Simulation summary

Formula & Case & Functional & Remark & Result \\
\hline
HfO2/nitrided-SiO2 gate stack on Si(001) & mean line of the regular O atoms inside the amorphous HfO2 in a stack & PBEsol on HSE06 geometries & one small model of the interface & standard deviation of the initial-state O 1s core-level shift across atoms 0.30 eV \\
a-InGaZnO4 at a low density of 4.75 g/cm³ & 96 O atoms, quenched sample no. 7, free of defects & DFT (r2SCAN) & not checked against measurements; a learned potential made the glass & standard deviation of the initial-state O 1s core-level shift across atoms 0.35 eV; minimum initial-state O 1s binding energy shift relative to the mean -0.96 eV; highest initial-state O 1s binding energy minus the mean for the same atoms 0.76 eV \\